First-principles data

Formula	Space group	Case	Method	Time of maximum potential energy [fs]	Distance of the primary knock-on atom (PKA) from its initial position when the potential energy is highest [Å]	Closest approach between any two gallium atoms in the cell [Å]	Ga–N distance of closest approach in the simulation cell [Å]	Closest approach between any two nitrogen atoms in the cell [Å]
GaN	P6_3mc	knocked-on nitrogen atom, wurtzite phase, 20.6 eV PKA bonded to 4 Ga, 192 atoms, T = 0 K, launched ~3° off [10-10] and 59° off the vector to a bonded neighbor, aimed to miss the Ga atom 3.7 Å ahead by 0.5 Å, one MD run	r2SCAN molecular dynamics	48.8	3.13	2.68	1.42	1.35